compound, space group, functional, "ħω_p (intraband, unscreened) [eV]", smallest principal value of unscreened ħω_p [eV], lowest plasmon energy [eV], plasmonic FOM (−Re ε/Im ε) at 633 nm, absorptance averaged over the solar spectrum in the opaque limit [%], visible light transmittance of a 10 nm film [%]
CaY2Rh3, "P4/mmm, No. 123", DFT-r2SCAN, 5.43, 5.32, 10.44, 0.55, 38, 45